Simulation summary

crystal & space group & case & functional & remark & ²⁹Si a_iso [MHz] & A_dip(²⁹Si) (A∥ = A_iso + 2A_dip) [MHz] \\
\hline
c-Si & - & Re at a substitutional site (Re_{Si}), charge +1, spin 1, about Td symmetry, nucleus: Si with 4 Si at 2.35 to 2.36 Å, 4.54 Å from the atom with the most spin, mean of 12 alike & PBEsol on HSE06 geometries & another electronic state than HSE06's; not a gapped ground state in this method; the isotropic part lacks core polarization & 0.41 & -0.13 \\
4H-SiC & - & P-vacancy pair (P_{Si}–V_{C}), 4H polytype, charge +2, spin 1/2, on the quasi-cubic site of C and the quasi-cubic site of Si, about C3v symmetry, nucleus: Si with 4 C at 1.87 to 1.88 Å, 5.16 Å from the atom with the most spin & PBEsol on HSE06 geometries & the isotropic part lacks core polarization & -33.2 & -0.46 \\
quartz (SiO2) & P3_221, No. 154 & Sn-F pair (Sn_{Si}–F_{i}), charge 0, spin 1/2, about C1 symmetry, nucleus: Si with 4 O at 1.60 to 1.62 Å, 3.81 Å from the atom with the most spin & r2SCAN on HSE06 geometries & HSE06, which gave the structure, may spread the hole too far; the isotropic part lacks core polarization & 0.52 & -0.39 \\